Simulation summary

| Formula | Case | Method | Remark | NQCC C_Q for Ga-71 [MHz] |
|---|---|---|---|---|
| amorphous InGaZnO$_4$ with a low mass density of 5.53 g cm⁻³ | Ga atom (bonded to 4 O at 1.82 to 1.85 Å), quenched sample no. 8, free of defects | HSE06 on r2SCAN geometries | such values missed their lab check; a learned potential made the glass | -7.7 |